Calculated properties

AlCuPt2 [Fm-3m]; SCAN; formation energy -0.81 eV per atom
antiperovskite Mg3NBi, at p = 20 GPa; r²SCAN; lowest optical phonon at the zone centre (negative if imaginary) 185.8 cm⁻¹; mean lattice thermal conductivity at 300 K 14.59 W/(m K); mean lattice thermal conductivity at 300 K with a single isotope of each element 15.29 W/(m K)